First-principles data

bond scission HCHO(a) → HCO(a) + H(a) on Ru(0001) with an ethylbenzene adlayer of 1.3 molecules/nm², 1.59 nm² cell, PhEt: ethylbenzene by rev-vdW-DF2 => length of the breaking C-H bond in the transition state 1.54 Å, abs(ν_imag) at the TS, rigid slab 694 cm-1, q_ads(TS), net Bader charge -0.68 e, zero-point energy correction to the forward activation energy -0.07 eV
cyclo[C(O)CHCH2CHCHCHCHCH](ads) + O(ads) → cyclo[C(O)CCH2CHCHCHCHCH](ads) + OH(ads) on Rh(100) by rev-vdW-DF2 => length of the breaking C-H bond in the transition state 1.49 Å, H-O bond length in the transition state (forming bond) 1.17 Å, abs(ν_imag) at the TS, rigid slab 1262 cm-1, q_ads(TS), net Bader charge -1.16 e, zero-point energy correction to the forward activation energy -0.13 eV